Q: What does r²SCAN+rVV10 give for anatase-phase TiO$_{2}$ (C2/m phase under -2% (101) epitaxial strain, crystallographic axes of ideal anatase) (remark: this method missed its lab check; r2SCAN+rVV10 missed a lab check of how strain shifts anatase's soft mode)?
A: The soft phonon frequency for polarization along a is 214 cm^-1, the soft TO mode frequency for E ∥ b is 280 cm^-1, the c-axis soft-mode frequency is 354 cm^-1, the a-axis soft-mode contribution normalized to the a-axis ionic dielectric constant is 0.85, the fraction of the b-axis ionic permittivity due to the soft mode is 0.66 and the soft-mode dielectric strength normalised to the sum over all polar phonons (E ∥ c) is 0.94.

Q: What does DFT-LDA give for the perovskite compound KNbO$_{3}$ (biaxially strained (001) film, ε = +2%, Amm2 structure, pseudocubic axes a$_{pc}$ ≤ b$_{pc}$) (remark: the same calculation in r2SCAN+rVV10 missed its lab check; the cell is polar, so this may be a frozen ferroelectric's response; r2SCAN+rVV10 missed a lab check of how strain shifts anatase's soft mode)?
A: The soft phonon frequency for polarization along a is 232 cm^-1, the soft TO mode frequency for E ∥ b is 232 cm^-1, the c-axis soft-mode frequency is 167 cm^-1, the a-axis soft-mode contribution normalized to the a-axis ionic dielectric constant is 0.16, the fraction of the b-axis ionic permittivity due to the soft mode is 0.16 and the soft-mode dielectric strength normalised to the sum over all polar phonons (E ∥ c) is 0.43.

Q: What does DFT-LDA give for rutile TiO2 with 1 Mg for Ti and 1 O vacancy in 8 formula units (lowest arrangement found, (001) film at -2% biaxial strain, space group Cm, the ideal rutile cell's axes a ≤ b) (remark: the same calculation in r2SCAN+rVV10 missed its lab check; the cell is polar, so this may be a frozen ferroelectric's response; r2SCAN+rVV10 missed a lab check of how strain shifts anatase's soft mode; undoped rutile TiO2 comes out much too soft)?
A: The soft phonon frequency for polarization along a is 49 cm^-1, the soft TO mode frequency for E ∥ b is 49 cm^-1, the c-axis soft-mode frequency is 131 cm^-1, the a-axis soft-mode contribution normalized to the a-axis ionic dielectric constant is 0.13, the fraction of the b-axis ionic permittivity due to the soft mode is 0.13 and the soft-mode dielectric strength normalised to the sum over all polar phonons (E ∥ c) is 0.46.

Task: estimate the DFT (PBEsol) result for rutile TiO$_{2}$ with 2 Ti replaced by Al and 1 by Mo in a supercell of 8 formula units (most stable configuration found, fully relaxed cell, orthorhombic Imm2, parent rutile axes with a ≤ b) (remark: the same calculation in r2SCAN+rVV10 missed its lab check; the cell is polar, so this may be a frozen ferroelectric's response; undoped rutile TiO2 comes out much too soft).
Answer: soft phonon frequency for polarization along a 84 cm^-1, soft TO mode frequency for E ∥ b 84 cm^-1, c-axis soft-mode frequency 198 cm^-1, a-axis soft-mode contribution normalized to the a-axis ionic dielectric constant 0.14, fraction of the b-axis ionic permittivity due to the soft mode 0.14 and soft-mode dielectric strength normalised to the sum over all polar phonons (E ∥ c) 0.33

Q: What does DFT-LDA give for Ba-substituted perovskite SrTiO$_{3}$ (4 Ba on Sr sites per 8 formula units) (one quasi-random cell, (110) film at +2% biaxial strain, space group Cc, pseudocubic axes a ≤ b) (remark: the same calculation in r2SCAN+rVV10 missed its lab check; for one orientation of the dopants; the cell is polar, so this may be a frozen ferroelectric's response; r2SCAN+rVV10 missed a lab check of how strain shifts anatase's soft mode; omits the quantum motion that keeps real SrTiO3 non-polar)?
A: The soft phonon frequency for polarization along a is 80 cm^-1, the soft TO mode frequency for E ∥ b is 80 cm^-1, the c-axis soft-mode frequency is 80 cm^-1, the a-axis soft-mode contribution normalized to the a-axis ionic dielectric constant is 0.18, the fraction of the b-axis ionic permittivity due to the soft mode is 0.18 and the soft-mode dielectric strength normalised to the sum over all polar phonons (E ∥ c) is 0.19.

Task: estimate the r²SCAN+rVV10 result for a perovskite (SrTiO$_{3}$)_4 cell with 1 H inserted interstitially and Ga occupying 1 of the Ti positions (most stable of the arrangements considered, mechanically free, symmetry Pm, pseudocubic a, b, c from shortest to longest) (remark: this method missed its lab check; the cell is polar, so this may be a frozen ferroelectric's response; omits the quantum motion that keeps real SrTiO3 non-polar).
Answer: soft phonon frequency for polarization along a 141 cm^-1, soft TO mode frequency for E ∥ b 64 cm^-1, c-axis soft-mode frequency 110 cm^-1, a-axis soft-mode contribution normalized to the a-axis ionic dielectric constant 0.30, fraction of the b-axis ionic permittivity due to the soft mode 0.37 and soft-mode dielectric strength normalised to the sum over all polar phonons (E ∥ c) 0.11

Q: What does DFT (PBEsol) give for rutile-phase TiO$_{2}$ containing 1 Be in place of Ti and 1 vacant O site per 12 formula units (most stable of the configurations tested, unstressed P1 structure, axes as in ideal rutile with a ≤ b) (remark: the same calculation in r2SCAN+rVV10 missed its lab check; the cell is polar, so this may be a frozen ferroelectric's response; undoped rutile TiO2 comes out much too soft)?
A: The soft phonon frequency for polarization along a is 79 cm^-1, the soft TO mode frequency for E ∥ b is 82 cm^-1, the c-axis soft-mode frequency is 33 cm^-1, the a-axis soft-mode contribution normalized to the a-axis ionic dielectric constant is 0.27, the fraction of the b-axis ionic permittivity due to the soft mode is 0.25 and the soft-mode dielectric strength normalised to the sum over all polar phonons (E ∥ c) is 0.29.

Q: What does DFT (PBEsol) give for an anatase cell of 8 TiO$_{2}$ units in which lutetium replaces 2 of the titanium atoms and 1 oxygen atom is missing (stress-free P1 structure, lowest-energy arrangement identified, parent anatase axes, a ≤ b) (remark: the same calculation in r2SCAN+rVV10 missed its lab check; the anatase cell is probably only metastable; the anatase cell is partly reconstructed)?
A: The soft phonon frequency for polarization along a is 509 cm^-1, the soft TO mode frequency for E ∥ b is 120 cm^-1, the c-axis soft-mode frequency is 240 cm^-1, the a-axis soft-mode contribution normalized to the a-axis ionic dielectric constant is 0.15, the fraction of the b-axis ionic permittivity due to the soft mode is 0.15 and the soft-mode dielectric strength normalised to the sum over all polar phonons (E ∥ c) is 0.12.

Q: What does DFT-LDA give for Sr-substituted rutile TiO$_{2}$ with interstitial hydrogen (16-f.u. supercell, 1 Sr_Ti, 2 H_i) (most stable of the configurations tested, unstressed P1 structure, axes as in ideal rutile with a ≤ b) (remark: the same calculation in r2SCAN+rVV10 missed its lab check; the rutile cell can't hold a distortion that may lower it; undoped rutile TiO2 comes out much too soft)?
A: The soft phonon frequency for polarization along a is 157 cm^-1, the soft TO mode frequency for E ∥ b is 109 cm^-1, the c-axis soft-mode frequency is 90 cm^-1, the a-axis soft-mode contribution normalized to the a-axis ionic dielectric constant is 0.20, the fraction of the b-axis ionic permittivity due to the soft mode is 0.12 and the soft-mode dielectric strength normalised to the sum over all polar phonons (E ∥ c) is 0.12.

Task: estimate the DFT (PBEsol) result for the Ba$_{2}$ZrO$_{4}$ member of the Ruddlesden-Popper homologous series (P42/ncm, zero stress, ideal RP cell axes, a ≤ b) (remark: the same calculation in r2SCAN+rVV10 missed its lab check; functionals give different space groups).
Answer: soft phonon frequency for polarization along a 95 cm^-1, soft TO mode frequency for E ∥ b 95 cm^-1, c-axis soft-mode frequency 153 cm^-1, a-axis soft-mode contribution normalized to the a-axis ionic dielectric constant 0.56, fraction of the b-axis ionic permittivity due to the soft mode 0.56 and soft-mode dielectric strength normalised to the sum over all polar phonons (E ∥ c) 0.48

Q: What does r²SCAN+rVV10 give for an anatase cell of 12 TiO$_{2}$ units in which lanthanum replaces 2 of the titanium atoms and 1 oxygen atom is missing (stress-free P1 structure, lowest-energy arrangement identified, parent anatase axes, a ≤ b) (remark: this method missed its lab check; the anatase cell is partly reconstructed)?
A: The soft phonon frequency for polarization along a is 279 cm^-1, the soft TO mode frequency for E ∥ b is 276 cm^-1, the c-axis soft-mode frequency is 274 cm^-1, the a-axis soft-mode contribution normalized to the a-axis ionic dielectric constant is 0.09, the fraction of the b-axis ionic permittivity due to the soft mode is 0.15 and the soft-mode dielectric strength normalised to the sum over all polar phonons (E ∥ c) is 0.07.

Task: estimate the DFT-LDA result for a periodically repeated stack of (100)-oriented TiO$_{2}$ and SiO$_{2}$ layers on a common anatase lattice (1 and 1 cation planes in turn, stress-free, space group P21/m, the ideal anatase cell's axes) (remark: the same calculation in r2SCAN+rVV10 missed its lab check).
Answer: soft phonon frequency for polarization along a 432 cm^-1, soft TO mode frequency for E ∥ b 416 cm^-1, c-axis soft-mode frequency 511 cm^-1, a-axis soft-mode contribution normalized to the a-axis ionic dielectric constant 0.42, fraction of the b-axis ionic permittivity due to the soft mode 0.21 and soft-mode dielectric strength normalised to the sum over all polar phonons (E ∥ c) 0.76

Task: estimate the r²SCAN+rVV10 result for rutile TiO2 ((101) film strained 25% of the way to the lattice of WO2, space group P1, the ideal rutile cell's axes) (remark: this method missed its lab check; its symmetry isn't settled; r2SCAN+rVV10 missed a lab check of how strain shifts anatase's soft mode; undoped rutile TiO2 comes out much too soft).
Answer: soft phonon frequency for polarization along a 91 cm^-1, soft TO mode frequency for E ∥ b 80 cm^-1, c-axis soft-mode frequency 91 cm^-1, a-axis soft-mode contribution normalized to the a-axis ionic dielectric constant 0.37, fraction of the b-axis ionic permittivity due to the soft mode 0.11 and soft-mode dielectric strength normalised to the sum over all polar phonons (E ∥ c) 0.52

Task: estimate the DFT-LDA result for a periodic (001) heterostructure of rutile-structured TiO$_{2}$ and ZrO$_{2}$ (5 and 1 cation planes in turn, stress-free, space group Cmcm, the ideal rutile cell's axes a ≤ b) (remark: the same calculation in r2SCAN+rVV10 missed its lab check; the rutile cell can't hold a distortion that may lower it; undoped rutile TiO2 comes out much too soft).
Answer: soft phonon frequency for polarization along a 149 cm^-1, soft TO mode frequency for E ∥ b 149 cm^-1, c-axis soft-mode frequency 55 cm^-1, a-axis soft-mode contribution normalized to the a-axis ionic dielectric constant 0.38, fraction of the b-axis ionic permittivity due to the soft mode 0.38 and soft-mode dielectric strength normalised to the sum over all polar phonons (E ∥ c) 0.52

Task: estimate the DFT-LDA result for the perovskite compound SrTiO$_{3}$ ((001) film at +1% biaxial strain, space group Ima2, pseudocubic axes a ≤ b) (remark: the same calculation in r2SCAN+rVV10 missed its lab check; the cell is polar, so this may be a frozen ferroelectric's response; its symmetry isn't settled; r2SCAN+rVV10 missed a lab check of how strain shifts anatase's soft mode; omits the quantum motion that keeps real SrTiO3 non-polar).
Answer: soft phonon frequency for polarization along a 19 cm^-1, soft TO mode frequency for E ∥ b 19 cm^-1, c-axis soft-mode frequency 60 cm^-1, a-axis soft-mode contribution normalized to the a-axis ionic dielectric constant 0.61, fraction of the b-axis ionic permittivity due to the soft mode 0.63 and soft-mode dielectric strength normalised to the sum over all polar phonons (E ∥ c) 0.15

Task: estimate the r²SCAN+rVV10 result for Sc-substituted rutile TiO$_{2}$ with interstitial hydrogen (8-f.u. supercell, 1 Sc_Ti, 1 H_i) (most stable of the configurations tested, unstressed P1 structure, axes as in ideal rutile with a ≤ b) (remark: this method missed its lab check; undoped rutile TiO2 comes out much too soft).
Answer: soft phonon frequency for polarization along a 78 cm^-1, soft TO mode frequency for E ∥ b 176 cm^-1, c-axis soft-mode frequency 116 cm^-1, a-axis soft-mode contribution normalized to the a-axis ionic dielectric constant 0.17, fraction of the b-axis ionic permittivity due to the soft mode 0.48 and soft-mode dielectric strength normalised to the sum over all polar phonons (E ∥ c) 0.11

Q: What does DFT (PBEsol) give for beryllium-doped anatase TiO$_{2}$ (8 f.u. cell, 1 Ti → Be, 1 additional Be inserted interstitially) (stress-free P1 structure, lowest-energy arrangement identified, parent anatase axes, a ≤ b) (remark: the same calculation in r2SCAN+rVV10 missed its lab check; the cell is polar, so this may be a frozen ferroelectric's response)?
A: The soft phonon frequency for polarization along a is 143 cm^-1, the soft TO mode frequency for E ∥ b is 222 cm^-1, the c-axis soft-mode frequency is 257 cm^-1, the a-axis soft-mode contribution normalized to the a-axis ionic dielectric constant is 0.24, the fraction of the b-axis ionic permittivity due to the soft mode is 0.17 and the soft-mode dielectric strength normalised to the sum over all polar phonons (E ∥ c) is 0.13.

Task: estimate the r²SCAN+rVV10 result for the Sr$_{2}$HfO$_{4}$ member of the Ruddlesden-Popper homologous series (P42/ncm, zero stress, ideal RP cell axes, a ≤ b) (remark: this method missed its lab check).
Answer: soft phonon frequency for polarization along a 135 cm^-1, soft TO mode frequency for E ∥ b 135 cm^-1, c-axis soft-mode frequency 164 cm^-1, a-axis soft-mode contribution normalized to the a-axis ionic dielectric constant 0.17, fraction of the b-axis ionic permittivity due to the soft mode 0.17 and soft-mode dielectric strength normalised to the sum over all polar phonons (E ∥ c) 0.20

Task: estimate the DFT (PBEsol) result for anatase TiO2 with 1 Be for Ti and 2 Ta for Ti in 8 formula units (lowest arrangement found, stress-free, space group P1, the ideal anatase cell's axes a ≤ b) (remark: the same calculation in r2SCAN+rVV10 missed its lab check; the cell is polar, so this may be a frozen ferroelectric's response).
Answer: soft phonon frequency for polarization along a 135 cm^-1, soft TO mode frequency for E ∥ b 241 cm^-1, c-axis soft-mode frequency 249 cm^-1, a-axis soft-mode contribution normalized to the a-axis ionic dielectric constant 0.10, fraction of the b-axis ionic permittivity due to the soft mode 0.35 and soft-mode dielectric strength normalised to the sum over all polar phonons (E ∥ c) 0.11

Task: estimate the r²SCAN+rVV10 result for perovskite AgTaO3 (stress-free, space group R-3c, pseudocubic axes a ≤ b ≤ c) (remark: this method missed its lab check; the soft mode is very sensitive to the pseudopotentials).
Answer: soft phonon frequency for polarization along a 67 cm^-1, soft TO mode frequency for E ∥ b 67 cm^-1, c-axis soft-mode frequency 67 cm^-1, a-axis soft-mode contribution normalized to the a-axis ionic dielectric constant 0.33, fraction of the b-axis ionic permittivity due to the soft mode 0.33 and soft-mode dielectric strength normalised to the sum over all polar phonons (E ∥ c) 0.11

Task: estimate the r²SCAN+rVV10 result for rutile-phase TiO$_{2}$ containing 2 Al in place of Ti and 1 vacant O site per 16 formula units (lowest-energy arrangement considered, (101) film with in-plane lattice parameters fixed to those of RuO$_{2}$, SG P1, axes as in ideal rutile) (remark: this method missed its lab check; the rutile cell can't hold a distortion that may lower it; for one orientation of the dopants; the cell is polar, so this may be a frozen ferroelectric's response; r2SCAN+rVV10 missed a lab check of how strain shifts anatase's soft mode; undoped rutile TiO2 comes out much too soft).
Answer: soft phonon frequency for polarization along a 89 cm^-1, soft TO mode frequency for E ∥ b 89 cm^-1, c-axis soft-mode frequency 53 cm^-1, a-axis soft-mode contribution normalized to the a-axis ionic dielectric constant 0.34, fraction of the b-axis ionic permittivity due to the soft mode 0.29 and soft-mode dielectric strength normalised to the sum over all polar phonons (E ∥ c) 0.64

Q: What does DFT (PBEsol) give for a perovskite CaTiO$_{3}$ supercell of 8 formula units with 2 Ca replaced by La and another 1 Ca removed (lowest arrangement found, stress-free, space group Pmm2, pseudocubic axes a ≤ b ≤ c) (remark: the same calculation in r2SCAN+rVV10 missed its lab check; the perovskite cell's tilts and polarity may come from its cation order; the cell is polar, so this may be a frozen ferroelectric's response)?
A: The soft phonon frequency for polarization along a is 56 cm^-1, the soft TO mode frequency for E ∥ b is 114 cm^-1, the c-axis soft-mode frequency is 87 cm^-1, the a-axis soft-mode contribution normalized to the a-axis ionic dielectric constant is 0.63, the fraction of the b-axis ionic permittivity due to the soft mode is 0.26 and the soft-mode dielectric strength normalised to the sum over all polar phonons (E ∥ c) is 0.32.

Q: What does DFT-LDA give for rutile-type TiO$_{2}$ with 1 Si substituted for Ti per 8 formula units ((110) film coherently strained to SnO$_{2}$, space group P1, ideal rutile axes with a ≤ b) (remark: the same calculation in r2SCAN+rVV10 missed its lab check; for one orientation of the dopants; the cell is polar, so this may be a frozen ferroelectric's response; r2SCAN+rVV10 missed a lab check of how strain shifts anatase's soft mode; undoped rutile TiO2 comes out much too soft)?
A: The soft phonon frequency for polarization along a is 84 cm^-1, the soft TO mode frequency for E ∥ b is 95 cm^-1, the c-axis soft-mode frequency is 84 cm^-1, the a-axis soft-mode contribution normalized to the a-axis ionic dielectric constant is 0.13, the fraction of the b-axis ionic permittivity due to the soft mode is 0.15 and the soft-mode dielectric strength normalised to the sum over all polar phonons (E ∥ c) is 0.19.

Q: What does DFT-LDA give for the perovskite compound KTaO$_{3}$ (stress-free, space group Pm-3m, pseudocubic axes a ≤ b ≤ c) (remark: the same calculation in r2SCAN+rVV10 missed its lab check; the soft mode is very sensitive to the pseudopotentials)?
A: The soft phonon frequency for polarization along a is 104 cm^-1, the soft TO mode frequency for E ∥ b is 103 cm^-1, the c-axis soft-mode frequency is 103 cm^-1, the a-axis soft-mode contribution normalized to the a-axis ionic dielectric constant is 0.94, the fraction of the b-axis ionic permittivity due to the soft mode is 0.94 and the soft-mode dielectric strength normalised to the sum over all polar phonons (E ∥ c) is 0.94.

Q: What does r²SCAN+rVV10 give for (N, F) co-doped SrTiO$_{3}$ perovskite (1 N and 1 F on O sites per 4 f.u.) (most stable of the arrangements considered, mechanically free, symmetry Pm, pseudocubic a, b, c from shortest to longest) (remark: this method missed its lab check; functionals give different space groups; the cell is polar, so this may be a frozen ferroelectric's response; omits the quantum motion that keeps real SrTiO3 non-polar)?
A: The soft phonon frequency for polarization along a is 114 cm^-1, the soft TO mode frequency for E ∥ b is 150 cm^-1, the c-axis soft-mode frequency is 135 cm^-1, the a-axis soft-mode contribution normalized to the a-axis ionic dielectric constant is 0.23, the fraction of the b-axis ionic permittivity due to the soft mode is 0.78 and the soft-mode dielectric strength normalised to the sum over all polar phonons (E ∥ c) is 0.43.

Task: estimate the r²SCAN+rVV10 result for rutile TiO$_{2}$ with 1 Ti replaced by Lu and 1 by Ta in a supercell of 8 formula units (lowest-energy config. found, stress = 0, SG Cm, ideal rutile axes, a ≤ b) (remark: this method missed its lab check; the cell is polar, so this may be a frozen ferroelectric's response; undoped rutile TiO2 comes out much too soft).
Answer: soft phonon frequency for polarization along a 31 cm^-1, soft TO mode frequency for E ∥ b 31 cm^-1, c-axis soft-mode frequency 87 cm^-1, a-axis soft-mode contribution normalized to the a-axis ionic dielectric constant 0.48, fraction of the b-axis ionic permittivity due to the soft mode 0.48 and soft-mode dielectric strength normalised to the sum over all polar phonons (E ∥ c) 0.40

Task: estimate the r²SCAN+rVV10 result for the Ruddlesden-Popper phase Sr$_{2}$TiO$_{4}$ with 1 Ba substituted for Sr in a cell of 4 formula units (P4mm, zero stress, ideal RP cell axes, a ≤ b) (remark: this method missed its lab check).
Answer: soft phonon frequency for polarization along a 121 cm^-1, soft TO mode frequency for E ∥ b 121 cm^-1, c-axis soft-mode frequency 215 cm^-1, a-axis soft-mode contribution normalized to the a-axis ionic dielectric constant 0.18, fraction of the b-axis ionic permittivity due to the soft mode 0.18 and soft-mode dielectric strength normalised to the sum over all polar phonons (E ∥ c) 0.32

Task: estimate the DFT-LDA result for anatase TiO$_{2}$ co-doped with 1 In substituting for Ti and 1 interstitial Li per 8 formula units (lowest-energy configuration found, zero stress, space group Cm, ideal anatase axes with a ≤ b) (remark: the same calculation in r2SCAN+rVV10 missed its lab check).
Answer: soft phonon frequency for polarization along a 110 cm^-1, soft TO mode frequency for E ∥ b 62 cm^-1, c-axis soft-mode frequency 208 cm^-1, a-axis soft-mode contribution normalized to the a-axis ionic dielectric constant 0.21, fraction of the b-axis ionic permittivity due to the soft mode 0.13 and soft-mode dielectric strength normalised to the sum over all polar phonons (E ∥ c) 0.12

Task: estimate the DFT (PBEsol) result for Sn-substituted perovskite CaTiO$_{3}$ (3 Sn on Ti sites per 8 formula units) (single SQS, zero stress, space group P1, pseudocubic axes with a ≤ b ≤ c) (remark: the same calculation in r2SCAN+rVV10 missed its lab check; the cell is polar, so this may be a frozen ferroelectric's response).
Answer: soft phonon frequency for polarization along a 116 cm^-1, soft TO mode frequency for E ∥ b 78 cm^-1, c-axis soft-mode frequency 258 cm^-1, a-axis soft-mode contribution normalized to the a-axis ionic dielectric constant 0.43, fraction of the b-axis ionic permittivity due to the soft mode 0.66 and soft-mode dielectric strength normalised to the sum over all polar phonons (E ∥ c) 0.10

Q: What does DFT (PBEsol) give for perovskite SrTiO3 with 1 Hf for Ti in 4 formula units ((001) film at +1% biaxial strain, space group P1, pseudocubic axes a ≤ b) (remark: the same calculation in r2SCAN+rVV10 missed its lab check; for one orientation of the dopants; the cell is polar, so this may be a frozen ferroelectric's response; r2SCAN+rVV10 missed a lab check of how strain shifts anatase's soft mode; omits the quantum motion that keeps real SrTiO3 non-polar)?
A: The soft phonon frequency for polarization along a is 155 cm^-1, the soft TO mode frequency for E ∥ b is 48 cm^-1, the c-axis soft-mode frequency is 118 cm^-1, the a-axis soft-mode contribution normalized to the a-axis ionic dielectric constant is 0.16, the fraction of the b-axis ionic permittivity due to the soft mode is 0.15 and the soft-mode dielectric strength normalised to the sum over all polar phonons (E ∥ c) is 0.10.

Q: What does DFT-LDA give for anatase TiO$_{2}$ co-doped with 1 Al substituting for Ti and 1 interstitial H per 16 formula units (stress-free P1 structure, lowest-energy arrangement identified, parent anatase axes, a ≤ b) (remark: the same calculation in r2SCAN+rVV10 missed its lab check)?
A: The soft phonon frequency for polarization along a is 257 cm^-1, the soft TO mode frequency for E ∥ b is 251 cm^-1, the c-axis soft-mode frequency is 339 cm^-1, the a-axis soft-mode contribution normalized to the a-axis ionic dielectric constant is 0.36, the fraction of the b-axis ionic permittivity due to the soft mode is 0.29 and the soft-mode dielectric strength normalised to the sum over all polar phonons (E ∥ c) is 0.16.

Q: What does DFT-LDA give for Ruddlesden-Popper Ba3Hf2O7 (stress-free, space group I4/mmm, the ideal Ruddlesden-Popper cell's axes a ≤ b) (remark: the same calculation in r2SCAN+rVV10 missed its lab check)?
A: The soft phonon frequency for polarization along a is 104 cm^-1, the soft TO mode frequency for E ∥ b is 104 cm^-1, the c-axis soft-mode frequency is 127 cm^-1, the a-axis soft-mode contribution normalized to the a-axis ionic dielectric constant is 0.26, the fraction of the b-axis ionic permittivity due to the soft mode is 0.26 and the soft-mode dielectric strength normalised to the sum over all polar phonons (E ∥ c) is 0.23.